Calculated properties

Task: estimate the B3LYP-D4/C-PCM result for the third intermediate in the aqueous cleavage of the Ge-O bond of GeF3-OSiH3 (a cluster model of SiGe's oxide) by acid hydrolysis with H3O⁺ (3 further explicit waters, etchant at 1 mol/L, associative path; at this point: adduct).
Answer: interatomic distance r(Ge-O) for the bond to the departing group 1.941 Å

Task: estimate the ωB97X-D3(BJ) result for GeH2(OCH3)2 + CH3OH → GeH(OCH3)3 + H2 (gas-phase protonolysis).
Answer: Ge-O distance (new bond, first product) 1.77 Å, Mayer's bond order for the new germanium-oxygen bond in the first-listed product 1.06, Hirshfeld charge of Ge in the first product 0.57 e, length of the hydrogen–hydrogen bond formed in the second reaction product 0.76 Å and Mayer bond order between the two newly bonded H atoms of the second product 1.00

Q: What does B3LYP-D4/C-PCM give for the fifth intermediate in the aqueous cleavage of the Ge-O bond of Ge(OH)F2-OGe(OH)3 (a cluster model of GeO2) by HF2⁻ (3 further explicit waters, etchant at 1 mol/L, associative path; at this point: adduct)?
A: The interatomic distance r(Ge-O) for the bond to the departing group is 2.007 Å.

Task: estimate the B3LYP-D4/C-PCM result for the transition state in the aqueous cleavage of the Ge-O bond of Ge(OH)3-OSiH3 (a cluster model of SiGe's oxide) by water (no further explicit waters, etchant at 1 mol/L, direct path with no adduct; at this point: Ge-O forms, Ge-O breaks and H transfer).
Answer: interatomic distance r(Ge-O) for the bond to the departing group 2.079 Å, unsigned wavenumber of the imaginary mode 1216 cm-1, forming Ge–O bond distance 1.915 Å and ∠(forming bond, bond to LG) 69 deg

Task: estimate the B3LYP-D4/C-PCM result for the intermediate in the aqueous cleavage of the Ge-O bond of Ge(OH)3-OSiH3 (a cluster model of SiGe's oxide) by HF2⁻ (1 further explicit water, etchant at 1 mol/L, associative path; at this point: adduct).
Answer: interatomic distance r(Ge-O) for the bond to the departing group 1.794 Å, internuclear separation R(Ge–F) of the new bond 1.884 Å and bond angle between the newly attached and departing groups 90 deg

Q: What does ωB97X-D3(BJ) give for the gas-phase protolysis GeCl2(OCH3)2 + CH3OH → GeCl(OCH3)3 + HCl?
A: The Ge-O distance (new bond, first product) is 1.74 Å, the Mayer's bond order for the new germanium-oxygen bond in the first-listed product is 1.11, the Hirshfeld charge of Ge in the first product is 0.59 e, the d(H–Cl) of the new bond in the second product is 1.28 Å and the Mayer bond order of the new H-Cl bond in the second product is 0.99.

Task: estimate the B3LYP-D4/C-PCM result for the third transition state in the aqueous cleavage of the Ge-O bond of GeF3-OSi(OH)3 (a cluster model of a silicate of Ge) by OH⁻ (3 further explicit waters, etchant at 1 mol/L, associative path; at this point: Ge-O forms).
Answer: interatomic distance r(Ge-O) for the bond to the departing group 1.798 Å, unsigned wavenumber of the imaginary mode 79 cm-1, forming Ge–O bond distance 2.703 Å and ∠(forming bond, bond to LG) 76 deg